DFT results

NaLaSn2(P2S6)2 [P1] | r2SCAN meta-GGA | density 3.19 g/cm³ | energy above competing phases 0 meV/atom | cohesive energy 3.80 eV/atom
tetragonal NbBi2 [I4/mcm] | r²SCAN+rVV10 | density 11.61 g/cm³ | energy above competing phases 88 meV/atom | cohesive energy 3.91 eV/atom | states at Fermi level 0.68 per eV per atom
PF3 [P63mc] | rev-vdW-DF2 | density 2.02 g/cm³ | energy above competing phases 9 meV/atom
monoclinic Na2CN2 [C2/m] | r2SCAN meta-GGA | density 2.25 g/cm³ | energy above competing phases -163 meV/atom | cohesive energy 4.46 eV/atom
tetragonal LiCuF4 [I4/mcm] | r2SCAN meta-GGA | density 3.88 g/cm³ | energy above competing phases 93 meV/atom | cohesive energy 3.57 eV/atom
Li2Y4Sc2N7 [R-3m] | r2SCAN meta-GGA | density 4.86 g/cm³ | energy above competing phases 97 meV/atom | cohesive energy 5.70 eV/atom | states at Fermi level 0.28 per eV per atom
Y3Te2Se [P-3m1] | r2SCAN meta-GGA | density 6.06 g/cm³ | energy above competing phases 56 meV/atom | cohesive energy 4.91 eV/atom | states at Fermi level 0.61 per eV per atom
orthorhombic KSnBi [Imm2] | r2SCAN meta-GGA | density 5.43 g/cm³ | cohesive energy 2.44 eV/atom
orthorhombic SrInSn4 [Cmmm] | GGA-PBEsol | density 6.78 g/cm³ | energy above competing phases 93 meV/atom | states at Fermi level 0.51 per eV per atom
Pt5SeS4 [P42/m] | r2SCAN meta-GGA | density 10.21 g/cm³ | energy above competing phases 11 meV/atom | cohesive energy 4.78 eV/atom
BiMnAlO5 [Pbam] | r²SCAN+U | density 6.93 g/cm³ | energy above competing phases 15 meV/atom
rhombohedral InBO2 [R3c] | r2SCAN meta-GGA | density 4.04 g/cm³ | energy above competing phases 149 meV/atom | cohesive energy 5.43 eV/atom
tetragonal Co5GaB2 [I4/mcm] | r2SCAN meta-GGA | density 8.34 g/cm³ | energy above competing phases 73 meV/atom | cohesive energy 4.97 eV/atom | states at Fermi level 0.52 per eV per atom
orthorhombic PtS2 [Cmmm] | r²SCAN+rVV10 | density 7.07 g/cm³ | cohesive energy 4.04 eV/atom | states at Fermi level 0.822 per eV per atom [measured: PtS2 (P-3m1): density = 7.85 g/cm³ (300 K), cohesive energy = 4.25 eV per atom (heats of formation)]
tetragonal Pr2Dy2Bi2O8BrCl [P4mm] | HSE06 hybrid DFT | density 7.33 g/cm³ | energy above competing phases 45 meV/atom
monoclinic Rb4Al2O5 [P2_1/c] | r2SCAN meta-GGA | density 3.89 g/cm³ | energy above competing phases 24 meV/atom | cohesive energy 4.55 eV/atom